Simulation summary

| Compound | Space group | Case | Method | Result |
|---|---|---|---|---|
| tungsten mononitride (WN) | I4/mmm, No. 139 | ε_biax = +1.2% in the (001) plane | DFT-LDA | electronic DOS in a window of about ±0.2 eV centered on the Fermi energy 0.455 states/eV per atom; strain energy per atom 7.782 meV per atom; mean in-plane stress σ_∥ (positive = tensile) 8.681 GPa |
| AgAl6Cu | P4/mmm, No. 123 | - | DFT-LDA | electronic DOS in a window of about ±0.2 eV centered on the Fermi energy 0.353 states/eV per atom |